{"formula": "hydroxylated m-ZrO2(-111) at a bridging OH coverage of 4.5 nm⁻²", "case": "surface Zr atom (bonded to 7 O, and to O of the adsorbate; 1.2 Å below the adsorbate-free surface's top heavy atom) beside intact adsorbed RuCpEt(CO)2, surface coverage 0.75 nm⁻²", "xc": "PBEsol ΔSCF on r2SCAN+rVV10 geometries", "remark": "its lab check passed, but had no case like this; its calibration, in a metal, may not carry over; less sure for a transition metal in a compound", "Zr 3d5/2 BE (vs. E_vac of the adsorbate-free surface, one-point calibration to experiment) [eV]": 186.25}